Computed values

the reaction SiH2Cl2* → SiHCl2* + H* on Si-terminated IrSi(011) (axes b < a < c) precovered with 4.4 PF3 per nm², 1.57 nm² cell
functional: RPBE//rev-vdW-DF2
reverse activation barrier from the separately adsorbed products: 0.63 eV
energy of the transition state relative to the gas-phase reactant: 1.76 eV
energy of the transition state less that on the clean surface, both relative to the gas: 1.39 eV

cleavage of SiH2Cl2* into SiHCl2* + H* on a tetragonal WSi2(112) slab terminated by Si and pre-covered by 4.8 CH3 per nm², 1.24 nm² cell
functional: RPBE//rev-vdW-DF2
remark: the surface itself rearranges; the layer rearranges into a higher form than its reference, and a lower one may exist; the saddle is mainly another motion than the bond's breaking
reverse activation barrier from the separately adsorbed products: 1.00 eV